DFT results

Formula, Space group, Functional, Volume per atom [Å^3/atom]
Mo7Si15BPO48, P1, r2SCAN+U, 11.8